DFT results

We ran r2SCAN+rVV10 on the (11-22) facet of Hf3Ta2Ge3 (hafnium tantalum germanide) (P63/mcm, no. 193) and found that its γ_surf is 2.35 J/m^2.
When the (001) facet of PrRh2Si2 (praseodymium rhodium silicide) (I4/mmm, no. 139) is calculated with r²SCAN, the γ_surf is 1.48 J/m^2.